Computed values

Crystal  Case  Theory  P$_{s}$ = ΔP/2 along the c axis [μC/cm2]
wurtzite GaN with Sc on 25% of the cation sites  (0001) film at -3% biaxial strain, one quasi-random Ga36Sc12N48 cell, uniform polarization reversal through the layered hexagonal structure  r2SCAN meta-GGA  135.0
B-doped wurtzite Al$_{0.75}$Sc$_{0.25}$N with B on 4.17% of cation sites  σ = 0, Al$_{34}$Sc$_{12}$B$_{2}$N$_{48}$ SQS (one configuration), homogeneous P reversal, wurtzite → h-BN-like → inverted wurtzite  DFT-LDA  116.8
Mg-doped wurtzite ZnO with Mg on 16.7% of cation sites  (0001)-oriented film at -2% epitaxial strain, biaxial, one Zn$_{40}$Mg$_{8}$O$_{48}$ special quasirandom structure, uniform switching through the hexagonal layered (h-BN-type) phase  DFT-LDA  95.8
wurtzite-phase GaN  (0001)-oriented film at 0% epitaxial strain, biaxial, uniform switching through the hexagonal layered (h-BN-type) phase  GGA-PBEsol  133.6